According to DFT-r2SCAN, TbRhO3 (Pnma) has a bulk modulus of 209 GPa.
At the PET-MAD, on structures that it relaxed and DFT didn't level, the (114) surface of Mn5In2Si (I4/mmm) (remark: on the second side of (114), next to Mn) shows a barrier to splitting adsorbed N2 by a learned potential, which relaxed the structures of 0.79 eV and a transition-state energy for splitting N2 by a learned potential, which relaxed the structures of -1.35 eV.